Simulation summary

1. hydrogen-terminated silicon (110) surface with one H atom on each topmost Si, reaction Si-H* + MoOCl4 → Si-(MoOCl4·H)*, simulation cell cross-section 1.25 nm²: rev-vdW-DF2//r2SCAN+rVV10 (remark: r2SCAN+rVV10 missed its lab check on barriers; an electron probably moves on adsorption; the path was followed in a higher electronic state) reaction barrier from the adsorbed state 1.12 eV
2. bare (100) face of TiN, reaction RuCpEt(CO)2 → Ru(C5H5)(CO)2* + Et* (RuCpEt(CO)2 = dicarbonyl(cyclopentadienyl)(ethyl)ruthenium) at a full inhibitor layer of butanethiol (bound by BuSH → C4H9S* + ½ H2; 5.6 per nm²), less one molecule per cell,, simulation cell cross-section 1.78 nm²: rev-vdW-DF2//r2SCAN+rVV10 (remark: not checked against measurements; from a constrained structure, not a true saddle; its electronic state is in doubt; the inhibitors move aside, over an unknown barrier; the reference layer relaxed to a lower form) reaction barrier from the adsorbed state 4.14 eV
3. β-Si3N4(0001) with 6.0 OH and 6.0 NH per nm², carrying the product of O-H* + Ru(acac)2(CO)2 → O-Ru(acac)(CO)2* + Hacac, reaction Ru(acac)(CO)2* + H2 → RuH(CO)2* + Hacac, simulation cell cross-section 1.50 nm²: optB88-vdW//r2SCAN+rVV10 (remark: not checked against measurements; the precursor's own reaction is doubtful; the slab has a lower form) reaction barrier from the adsorbed state 0.80 eV, ΔE<sub>TS</sub> (vs. separated reactants) 0.47 eV, ΔE<sub>r</sub> for forming the adsorbed products from the non-interacting reactants -0.50 eV, reaction energy between isolated reactants and isolated products 0.95 eV, by-product desorption energy 1.45 eV
4. (001)-oriented monoclinic HfO<sub>2</sub> with an aminated surface of 3.8 NH<sub>2</sub> bridges and 3.8 OH bridges per nm², reaction O-H* + Ru(tmm)(CO)3 → O-Ru(CO)3(tmm·H)* (Ru(tmm)(CO)3 = tricarbonyl(trimethylenemethane)ruthenium), simulation cell cross-section 1.06 nm²: rev-vdW-DF2//r2SCAN+rVV10 (remark: r2SCAN+rVV10 missed its lab check on barriers; a lower path may exist; a lower, reacted state exists; crowded by its periodic images; the slab has a lower form) reaction barrier from the adsorbed state 2.53 eV
5. bare WC(0001), W-terminated, reaction Ru(dmbd)(CO)3 → C9H9O3Ru* + H* (by C-H scission; Ru(dmbd)(CO)3 = tricarbonyl(2,3-dimethylbutadiene)ruthenium), simulation cell cross-section 0.88 nm²: optB88-vdW//r2SCAN+rVV10 (remark: r2SCAN+rVV10 missed its lab check on barriers; a lower path may exist; crowded by its periodic images) reaction barrier from the adsorbed state 0.93 eV, ΔE<sub>TS</sub> (vs. separated reactants) -4.07 eV
6. distorted cubic TaN(100), bare, reaction C4H10O3P* + H2O → BuPO3H2 + OH* at a full inhibitor layer of butylphosphonic acid (bound by BuPO3H2 → PC4H10O3* + ½ H2; 5.2 per nm²), simulation cell cross-section 1.54 nm²: rev-vdW-DF2//r2SCAN+rVV10 (remark: r2SCAN+rVV10 missed its lab check on layers' densities and losses; the ideal slab's distortion is peculiar to this cell; the reference surface relaxed to a lower form) reaction barrier from the adsorbed state 0.44 eV, ΔE<sub>TS</sub> (vs. separated reactants) 0.34 eV
7. pristine NiSi(010) in the Pnma setting, where b is the smallest lattice parameter, reaction HfCp(NMe2)3 → Hf(C5H5)(NMe2)2* + NMe2* (with further changes of bonds; HfCp(NMe2)3 = (cyclopentadienyl)tris(dimethylamido)hafnium), simulation cell cross-section 1.13 nm²: rev-vdW-DF2//r2SCAN+rVV10 (remark: r2SCAN+rVV10 missed its lab check on barriers; crowded by its periodic images; the slab has a lower form) reaction barrier from the adsorbed state 0.12 eV, ΔE<sub>TS</sub> (vs. separated reactants) -1.71 eV
8. a-SiO<sub>2</sub> with a surface OH coverage of 4.1 per nm², reaction O-[C3H9Si]* + Cu(dmap)2 → O-Cu(dmap)* + [C3H9Si]dmap (Cu(dmap)2 = bis(1-dimethylamino-2-propoxo)copper) at a full inhibitor layer of (dimethylamino)trimethylsilane (bound by SiMe3(NMe2) + H* → SiC3H9* + C2H7N; 2.8 per nm²), simulation cell cross-section 1.45 nm²: rev-vdW-DF2//r2SCAN+rVV10 (remark: not checked against measurements; an unconfirmed saddle; crowded by its periodic images; one patch of a glass that a learned potential made; the slab has a lower form) reaction barrier from the adsorbed state 2.51 eV
9. bare W(110), reaction [C11H26NSi]* + Hf(NMe2)4 → NMe2* + [C11H26NSi]Hf(NMe2)3* (Hf(NMe2)4 = tetrakis(dimethylamido)hafnium) at a full inhibitor layer of (dimethylamino)dimethyl(octyl)silane (bound by SiMe2(nOct)(NMe2) → SiC11H26N* + CH3*; 1.3 per nm²), 1.48 nm² cell: rev-vdW-DF2//r2SCAN+rVV10 (remark: not checked against measurements; from a constrained structure, not a true saddle; its electronic state is in doubt) reaction barrier from the adsorbed state 2.84 eV
10. amorphous MoO<sub>3</sub> with 4.1 OH/nm² (model of the native oxide on Mo), reaction O-H* + MoCl5 → O-MoCl4* + HCl at a full inhibitor layer of bis(dimethylamino)dimethylsilane (bound by SiMe2(NMe2)2 + H* → SiC4H12N* + C2H7N; 2.0 per nm²), simulation cell cross-section 1.46 nm²: r2SCAN+rVV10 (remark: not checked against measurements; a structure isn't fully relaxed; from a constrained structure, not a true saddle; its electronic state is in doubt; one patch of a glass that a learned potential made) reaction barrier from the adsorbed state 0.57 eV
11. clean tetragonal W<sub>2</sub>N(001) with a β-Mo<sub>2</sub>N-type structure, reaction Hf(NMe2)4 → C8H23HfN4* + H* (by C-H scission, on the surface's metal atoms; Hf(NMe2)4 = tetrakis(dimethylamido)hafnium), simulation cell cross-section 1.46 nm²: optB88-vdW//r2SCAN+rVV10 (remark: r2SCAN+rVV10 missed its lab check on barriers; its electronic state is in doubt; the slab has a lower form) reaction barrier from the adsorbed state 0.49 eV, ΔE<sub>TS</sub> (vs. separated reactants) -3.64 eV
12. clean TiSi<sub>2</sub>(001) with the C54 structure, reaction C4H10O3P* + H2O → BuPO3H2 + OH* at a full inhibitor layer of butylphosphonic acid (bound by BuPO3H2 → PC4H10O3* + H*; 3.8 per nm²), simulation cell cross-section 1.57 nm²: optB88-vdW//r2SCAN+rVV10 (remark: r2SCAN+rVV10 missed its lab check on layers' densities and losses; includes a rearrangement of the surface; the saddle may be that of another motion; the slab has a lower form) reaction barrier from the adsorbed state 0.86 eV
13. hydroxylated wurtzite ZnO(0001), with 5.6 bridging OH per nm², reaction O-H* + MoCl5 → O-MoCl4* + HCl, 1.08 nm² cell: optB88-vdW//r2SCAN+rVV10 (remark: r2SCAN+rVV10 missed its lab check on barriers; a higher saddle may lie on the way; includes a rearrangement of the surface; the polar slab has an unscreened field; the saddle may be that of another motion) reaction barrier from the adsorbed state 1.57 eV
14. amorphous WO3 with 4.1 OH per nm² (a model of tungsten's native oxide), carrying the product of O-H* + Ru(cymene)(chd) → O-Ru(chd)(cymene·H)*, reaction Ru(chd)(cymene·H)* + H2 → RuH(chd)* + cymene·H2 (with further changes of bonds), simulation cell cross-section 1.46 nm²: rev-vdW-DF2//r2SCAN+rVV10 (remark: not checked against measurements; a lower path may exist; one patch of a glass that a learned potential made) reaction barrier from the adsorbed state 1.06 eV, ΔE<sub>TS</sub> (vs. separated reactants) 0.98 eV
15. bare ruthenium(0001), reaction Cu(dmap)2 → Cu(dmap)* + dmap* (Cu(dmap)2 = bis(1-dimethylamino-2-propoxo)copper), simulation cell cross-section 1.57 nm²: rev-vdW-DF2//r2SCAN+rVV10 (remark: r2SCAN+rVV10 missed its lab check on barriers; a higher saddle may lie on the way; the adsorbed molecule has a nearly broken bond) reaction barrier from the adsorbed state 1.20 eV
16. H-passivated Ge(100)-2×1 with each dimer atom bonded to one H, reaction Ge-H* + MoCl5 → Ge-Cl* + MoHCl4, simulation cell cross-section 1.28 nm²: r2SCAN+rVV10 (remark: this method missed its lab check on barriers; a lower path may exist; an electron probably moves on adsorption) reaction barrier from the adsorbed state 0.67 eV
17. a-Al<sub>2</sub>O<sub>3</sub> (F coverage: 7.2 nm⁻²), reaction F* + Hf(MeCp)2Me(OMe) → Me* + Hf(MeCp)2F(OMe) (Hf(MeCp)2Me(OMe) = methoxo(methyl)bis(methylcyclopentadienyl)hafnium), simulation cell cross-section 2.22 nm²: HSE06-D3(BJ)//r2SCAN+rVV10 (remark: r2SCAN+rVV10 missed its lab check on barriers; a lower path may exist; an unconfirmed saddle; one patch of a glass that a learned potential made; the slab has a lower form) reaction barrier from the adsorbed state 1.61 eV, ΔE<sub>TS</sub> (vs. separated reactants) -0.71 eV
18. amorphous Ta<sub>2</sub>O<sub>5</sub> with an OH density of 4.7 nm⁻² and an adsorbed O-Mo(C<sub>6</sub>H<sub>6</sub>)(C<sub>6</sub>H<sub>6</sub>·H)* left by O-H* + Mo(C<sub>6</sub>H<sub>6</sub>)<sub>2</sub>, reaction Mo(C6H6)(C6H6·H)* + H2 → Mo(C6H6·H)(H2)* + C6H6 (with the co-reactant's H-H bond parted), simulation cell cross-section 1.27 nm²: ωB97M-V//r2SCAN+rVV10 (remark: not checked against measurements; a lower path may exist; from a constrained structure, not a true saddle; one patch of a glass that a learned potential made; the slab has a lower form) reaction barrier from the adsorbed state 1.05 eV, ΔE<sub>TS</sub> (vs. separated reactants) 0.95 eV
19. bare (100) face of TiC, reaction RuO4 → RuO2* + O* + O*, simulation cell cross-section 1.21 nm²: RPBE//r2SCAN+rVV10 (remark: r2SCAN+rVV10 missed its lab check on barriers; a structure isn't fully relaxed; its electronic state is in doubt; the path was followed in a higher electronic state) reaction barrier from the adsorbed state 1.06 eV, ΔE<sub>TS</sub> (vs. separated reactants) -1.02 eV, largest on-path barrier, referenced to a local minimum along the path 1.41 eV
20. bare Cu(110), reaction Ru(tmm)(CO)3 → Ru(CO)3* + tmm* (Ru(tmm)(CO)3 = tricarbonyl(trimethylenemethane)ruthenium), 1.08 nm² cell: rev-vdW-DF2//r2SCAN+rVV10 (remark: r2SCAN+rVV10 missed its lab check on barriers; a higher saddle may lie on the way; crowded by its periodic images; the adsorbed molecule has a nearly broken bond) reaction barrier from the adsorbed state 0.35 eV
21. bare molybdenum(110), reaction [C4H11O3Si]H* + MoCl5 → [C4H11O3Si]MoCl4* + HCl at a full inhibitor layer of butyltrihydroxysilane (bound by Si(nBu)(OH)3 → SiC4H11O3* + ½ H2; 5.2 per nm²), simulation cell cross-section 1.54 nm²: optB88-vdW//r2SCAN+rVV10 (remark: not checked against measurements; an unconfirmed saddle; the adsorbed precursor is ionized, so this holds only at about one per cell; the reference layer relaxed to a lower form) reaction barrier from the adsorbed state 1.56 eV
22. bare CoSi<sub>2</sub>(111) slab with a Si-Co-Si top trilayer, reaction C4H9S* → C4H8 + SH* at a full inhibitor layer of butanethiol (bound by BuSH → C4H9S* + H*; 3.6 per nm²), simulation cell cross-section 1.10 nm²: optB88-vdW//r2SCAN+rVV10 (remark: r2SCAN+rVV10 missed its lab check on layers' densities and losses; a higher saddle may lie on the way; a structure isn't fully relaxed) kinetic barrier 1.35 eV
23. hydroxylated m-ZrO<sub>2</sub>(-111) with 4.5 bridging OH/nm², reaction Ru(acac)2(CO)2 → Ru(acac)(CO)2* + acac* (Ru(acac)2(CO)2 = bis(acetylacetonato)dicarbonylruthenium), simulation cell cross-section 1.33 nm²: r2SCAN+rVV10 (remark: this method missed its lab check on barriers; a higher saddle may lie on the way; crowded by its periodic images; includes a rearrangement of the surface; the adsorbed molecule has a nearly broken bond) reaction barrier from the adsorbed state 1.43 eV
24. bare rhodium(111), reaction Hf(NMe2)4 → Hf(NMe2)3* + NMe2* (Hf(NMe2)4 = tetrakis(dimethylamido)hafnium), simulation cell cross-section 0.99 nm²: rev-vdW-DF2//r2SCAN+rVV10 (remark: r2SCAN+rVV10 missed its lab check on barriers; crowded by its periodic images; its electronic state is in doubt; r2SCAN+rVV10's magnetism here may be an artefact) reaction barrier from the adsorbed state 0.78 eV, ΔE<sub>TS</sub> (vs. separated reactants) -2.50 eV